15R-ZnS(01-12) surface, a half layer of Zn termination above S, Zn and S, from the bulk band edges; HSE06; electron affinity 3.39 eV; vs measured: ZnS (cubic, F-43m): electron affinity = 3.9 eV (298 K)
BaNiPdO4 (Imma), (101) surface, ending in half a plane of Ni over Ba, from the bulk band edges; HSE06; electron affinity 0.70 eV
ordered CuGaTe0.5S1.5(11-1) surface (C2, No. 5), Ga termination above 2 S, from the bulk band edges; HSE06; electron affinity 4.06 eV
LaSiP3 (P21/c), (010) surface, ending in P over La, from the bulk band edges; r2SCAN; electron affinity 2.87 eV
beta-SrGeP2O8(11-2) surface, O termination above O and 2 O, from the bulk band edges; HSE06; electron affinity 2.62 eV
wolframite-type TaGaO4(111) surface (P2/c, No. 13), O termination above O and O, from the bulk band edges; HSE06; electron affinity 3.54 eV
SnCaO3(01-12) surface (R-3, No. 148), O termination above O and Ca, from the bulk band edges; r2SCAN; electron affinity 2.39 eV
SnGa2NiO6(11-20) surface (R3, No. 146), O termination above O and O, from the bulk band edges; r²SCAN+U; electron affinity 5.65 eV
MoLa2O5(101) surface (I4/m, No. 87), O termination above LaO, from the bulk band edges; HSE06; electron affinity 3.13 eV
wittichenite Cu3BiS3(001) surface, Cu termination above S, from the bulk band edges; HSE06; electron affinity 4.09 eV
Sn2BaO3(111) surface (C2/c, No. 15), Sn termination above Ba, from the bulk band edges; HSE06; electron affinity 2.36 eV
Bi4PbTe7(0001) surface (P-3m1, No. 164), Te termination above Bi, Te and Bi, from the bulk band edges; HSE06; electron affinity 4.44 eV
TeO2(001) surface (C2, No. 5), a half layer of O termination above O and Te, from the bulk band edges; HSE06; electron affinity 1.97 eV
phenakite-type MoLi2O4(10-11) surface, O (out of LiO) termination above Li, Li, O, Mo, O, O and O, from the bulk band edges; HSE06; electron affinity 2.83 eV
ordered CdTe0.5Se0.5(001) surface (I-42d, No. 122), a half layer of Cd termination above TeSe, from the bulk band edges; HSE06; electron affinity 4.21 eV
TiMg2O4(100) surface (P4_122, No. 91), 2 O termination above 2 Ti, from the bulk band edges; r2SCAN; electron affinity 3.41 eV
stannite SnBeCu2S4(103) surface, a half layer of Cu termination above S, from the bulk band edges; HSE06; electron affinity 4.60 eV
orthorhombic LaInO3 (Pnma), (110) surface, ending in O (out of LaO) over half a plane of O, La (out of LaO) and O, from the bulk band edges; HSE06; electron affinity 2.49 eV
Ba2SiP2 (P21/c), (010) surface, ending in Ba over Ba and 2 P, from the bulk band edges; r²SCAN+rVV10; electron affinity 1.73 eV
KH3S2O8(001) surface (P2_1/c, No. 14), H termination above O (out of KO2), a half layer of S2O2, 2 O, H, O, H, O, O, S, KO (out of KO2) and H, from the bulk band edges; r2SCAN; electron affinity 0.83 eV
Ga2MnSe4(001) surface (I-4, No. 82), a half layer of Ga termination above 2 Se, from the bulk band edges; HSE06; electron affinity 3.55 eV
Ir2BaSi9(010) surface (C2/c, No. 15), a half layer of Si termination above Ba, from the bulk band edges; r2SCAN; electron affinity 4.26 eV
Sr2SnO4 (P42/ncm), (100) surface, ending in half a plane of O over O, from the bulk band edges; HSE06; electron affinity 2.49 eV
MnKO4(001) surface (Pnma, No. 62), O termination above O and K, from the bulk band edges; r2SCAN; electron affinity 5.59 eV
GaSiSe (R-3m), (0001) surface, ending in Se over Ga, from the bulk band edges; r²SCAN+rVV10; electron affinity 3.99 eV
AgIn2SbTe2 (I-4m2), (001) surface, ending in half a plane of Ag over Te, from the bulk band edges; HSE06; electron affinity 4.60 eV
FeSi-type OsSi (P213), (111) surface, ending in half a plane of Os over Si, from the bulk band edges; HSE06; electron affinity 4.18 eV
ordered Mg0.5Cd0.5Se0.5S0.5(11-20) surface (R3m, No. 160), MgCdSeS termination above MgCdSeS, from the bulk band edges; HSE06; electron affinity 3.88 eV
FeLa3SiS7(11-20) surface (P6_3, No. 173), La termination above La and S, from the bulk band edges; HSE06; electron affinity 1.90 eV
SrNi2(AsO4)2 (R-3), (01-15) surface, ending in O over 2 O, from the bulk band edges; r²SCAN+U; electron affinity 4.14 eV
Mo2Zn3O9(100) surface (P2_1/m, No. 11), 2 O termination above O, Zn and Mo, from the bulk band edges; HSE06; electron affinity 3.62 eV
GaNa3B4O9(100) surface (P2_1/m, No. 11), Na termination above 2 O, from the bulk band edges; r2SCAN; electron affinity 0.49 eV